With DFT (r2SCAN), we obtain for lead-site antimony (6-fold site) in minium (Pb₃O₄) (substitution level 1/12) a lattice constant a of 8.887 Å, a lattice constant c of 6.651 Å, a mean distance from the doped site to its 6 nearest neighbours of 2.009 Å and a change in volume per atom of -0.039 %. With MACE-MPA-0+D3(BJ) (machine-learned potential), we obtain for MgHgO2 (R-3m) a volume of 14 Å³/atom. With HISS, we obtain for the (1 1 0) surface of MgZn₂O₃ (C222₁) (8.6 Å slab) an electron affinity of 3.9 eV. With DFT (PBEsol), we obtain for silicon-site palladium in Mg₂SiO₄ (Fd3̄m) (substitution level 1/8) a net spin moment of the cell of 2 μB and a largest spin moment on one atom of 0.906 μB.